Simulation summary

Task: estimate the DFT (r2SCAN) result for a Sb-for-Zr substitution (Sb_Zr) in m-zirconium dioxide (net charge +1 e) (remark: such values missed their lab check, which had only other elements).
Answer: defect-induced change in the 3d binding energy of one zirconium atom 3.3 Å from the center of the defect (initial-state model, relative to the perfect crystal) 0.17 eV, defect-induced change in the 3d binding energy of one zirconium atom 3.4 Å from the center of the defect (initial-state model, relative to the perfect crystal) 0.27 eV, initial-state Zr 3d core-level shift (CLS) in binding energy vs. pristine bulk, mean over 2 atoms 3.5 Å from the defect centre 0.21 eV, initial-state Zr 3d core-level binding-energy shift relative to the perfect crystal (single atom 3.6 Å from the defect center, lower value of the 2 inequivalent sites at that distance) 0.03 eV, Zr 3d BE(defective) − BE(pristine), initial state only, single atom, higher-valued of 2 kinds of site at 3.6 Å from the defect centre 0.09 eV and defect-induced change in the 3d binding energy of one zirconium atom 3.9 Å from the center of the defect (initial-state model, relative to the perfect crystal) 0.35 eV

Task: estimate the HSE06//r²SCAN+rVV10 result for the reaction OH(surface) + HF(g) → F(surface) + H2O(g) on hydroxylated m-HfO2 (001) surface, bridging OH density 7.6 nm⁻², following replacement of 1.9 OH nm⁻² by F (surface unit cell of 1.05 nm²) (remark: not checked against measurements).
Answer: avg. reaction energy, zero to current coverage -0.48 eV and ΔEr averaged over the coverage interval starting at 0.9 nm⁻² and ending at this coverage -0.48 eV